Computed values

| compound | space group | system | theory | remark | mean electron effective mass [electron masses] |
|---|---|---|---|---|---|
| AgBiOCl2 | Cmcm | sheet, 1 layer | DFT-LDA | - | 0.38 |
| RbLuOS | R3m | - | PBE+D3(BJ) | - | 0.37 |
| WSeTe | P-3m1 | - | GLLB-SC | - | 0.73 |
| LuInGaAlO6 | Cm | - | DFT (PBE) | - | 0.29 |
| Al3InAsSb3 | R3m | - | DFT (PBEsol) | - | 0.14 |
| Ge2SSe | P21/m | sheet, 2 layers | DFT-LDA | doubtful | 0.16 |
| Hg4TiGeSe8 | C2 | - | DFT-LDA | - | 0.17 |
| Zn3CdO4 | P-43m | - | revPBE | - | 0.07 |